Simulation summary

[r2SCAN meta-GGA] Ir (space group Fm-3m), Si-O pair (Si on Ir's site and O off-centre on a vacant Ir site), 108-site supercell, 4.53 Å apart, on lattice sites 3.85 Å apart, sharing no host neighbours, O beside 3 Ir: excess relaxation volume of the pair over the two separated defects combined = 0.2 Å^3, greatest distance moved by a host atom = 0.11 Å, net Bader charge of silicon = 0.97 e, d_min(Si-Ir) = 2.65 Å, off-center displacement of Si = 0.06 Å, net Bader charge of oxygen = -0.79 e
[r2SCAN meta-GGA] Mo (space group No. 229), F-H complex (off-center substitutional F at the Mo site, interstitial H), supercell: 108 sites, separation: 2.33 Å, shared host neighbors: 2, Mo neighbors: 5 for F, 4 for H: excess relaxation volume of the pair over the two separated defects combined = 0.4 Å^3, greatest distance moved by a host atom = 0.17 Å, net Bader charge of fluorine = -0.79 e, d_min(F-Mo) = 2.17 Å, off-center displacement of F = 1.08 Å, net Bader charge of hydrogen = -0.52 e
[r2SCAN meta-GGA] Ru (space group P63/mmc), Mo-C pair (Mo on Ru's site and interstitial C), 96-site supercell, 2.06 Å apart, sharing 4 host neighbours, C beside 5 Ru: excess relaxation volume of the pair over the two separated defects combined = -0.2 Å^3, greatest distance moved by a host atom = 0.12 Å, net Bader charge of molybdenum = 0.94 e, d_min(Mo-Ru) = 2.58 Å, off-center displacement of Mo = 0.12 Å, net Bader charge of carbon = -0.93 e